Simulation summary

- Ir2La2Sn (C2/c): r2SCAN+rVV10 formation energy -0.85 eV per atom
- fergusonite LaNbO4: HSE06 with spin-orbit coupling where it matters, at 300 K density-of-states mass of the electrons in HSE06 1.54 mₑ